Q: What does r2SCAN give for a neutral Hf self-interstitial (Hf_i) in MoHf5Si4 in No. 83 (30 atoms per supercell)?
A: The largest shift of a host atom is 3.024 Å.

Q: What does HSE06+D3(BJ) give for an isolated sheet of Ac2SiBr2 in No. 164 (2-layer-thick film)?
A: The ionization energy is 4.92 eV.

Q: What does r2SCAN give for Ga5Sc4Ca in No. 123?
A: The calculated band gap is 0.00 eV.

Task: estimate the HISS result for the (11-20) surface of ScZnIn in P63mc (8.9 Å film) (remark: doubtful: it includes the strain energy of another functional's geometry).
Answer: surface energy 1.39 J/m2

Task: estimate the PET-OMat-S (machine-learned potential) result for Zr3C2 in No. 71.
Answer: shear modulus (Hill average) 108.5 GPa, Young's modulus (Hill average) 263.4 GPa, Poisson's ratio (Hill average) 0.214, longitudinal speed of sound in a polycrystal 6.883 km/s, transverse speed of sound in a polycrystal 4.151 km/s and elastic Debye temperature 545.6 K

Q: What does PET-OMat-S (machine-learned potential) give for Sn3Cu2 in No. 167?
A: The volume is 21.8 Å³/atom.

Task: estimate the PBEsol result for a substitutional In impurity at the Au site (In_Au) (14-fold site) in SnAu4Ca3 in No. 166 (1 of 16 replaced).
Answer: density of states within about 0.4 eV of the Fermi level 0.403 states/eV per atom

Q: What does PET-MAD-S 1.6+D3(BJ) (machine-learned potential) give for Mo5Se8Te2 in No. 8?
A: The bulk modulus is 39 GPa.